Compound & Space group & Theory & Remark & Result \\
\hline
SrV3O9 & C2221 & DFT-r2SCAN & the magnetic order is undecided & total magnetic moment per atom 0.08 Bohr magnetons per atom \\
Ba$_{3}$H$_{5}$I & P-6m2, hexagonal & r2SCAN+rVV10 & - & total magnetic moment per atom 0.00 Bohr magnetons per atom \\
(100)-oriented CaTlBi$_{2}$ surface & P4/mmm, tetragonal & r2SCAN+rVV10 & - & work function φ 4.05 eV \\
Zr$_{5}$Se$_{8}$ & Cm, monoclinic & DFT-r2SCAN & - & D$_{calc}$ 5.72 g/cc; energy above the convex hull of competing phases 79 meV/atom; energy of cohesion 5.25 eV atom⁻¹; Fermi-level density of states 0.46 per eV per atom \\
Rb$_{6}$Co$_{2}$O$_{7}$ & P2$_{1}$/c, monoclinic & r2SCAN+U & - & D$_{calc}$ 4.05 g/cc; energy above the convex hull of competing phases -21 meV/atom \\
Sc$_{16}$Ge$_{15}$O$_{50}$(CO$_{6}$) & R-3m, rhombohedral & DFT-HSE06 & - & calculated electronic band gap E$_{g}$ with SOC included 4.96 eV \\
Sr$_{2}$TaN$_{3}$ & C2/c, monoclinic & DFT-r2SCAN & - & D$_{calc}$ 6.20 g/cc; energy above the convex hull of competing phases -156 meV/atom; energy of cohesion 5.68 eV atom⁻¹ \\
Bi24V2O41 & P222 & DFT-r2SCAN & - & ΔH$_{f}$ -1.45 eV atom⁻¹ \\
Y10C3Bi4 & I4/mmm & DFT-r2SCAN & - & G-modulus 41 GPa; Young modulus 104 GPa \\
scheelite-type hafnium orthosilicate & - & DFT-r2SCAN & - & elongation of the equilibrium morphology 1; flatness of the Wulff polyhedron 1.32; fractional area of the dominant set of symmetry-equivalent faces on the Wulff polyhedron 20 %; mean surface energy of the equilibrium morphology 1.549 J/m^2; energy of formation of a 5 nm nanocrystal -3.279 eV atom⁻¹; ECS sphericity 0.95 \\
Li$_{5}$ReN$_{4}$ & Pmmn, orthorhombic & r2SCAN, without spin-orbit coupling, over all directions & - & CBM effective mass 1.97 m_0 \\
LiScGeO$_{4}$ & Pnma, orthorhombic & DFT-HSE06 & - & calculated energy band gap 5.93 eV \\